Q: What does hybrid DFT (HSE06) give for Bi_Nb (6-fold site) in triclinic NbSeO5 in P1 (sublattice concentration 1/4)?
A: The ΔE_sub is 7.71 eV.

Task: estimate the PET-OMat-S (machine-learned potential) result for monoclinic CoCu3Ni in Cm.
Answer: atomic volume 11.4 Å3/atom